Simulation summary

crystal; case; theory; remark; mixing energy relative to isostructural TaS2 and TaSe2 sheets [meV per atom]
Ta3Se4S2; nanosheet; revPBE; doubtful: it includes the strain energy of another functional's geometry; -3.565
TaSeS; nanosheet; r²SCAN; doubtful: it includes the strain energy of another functional's geometry; -4.575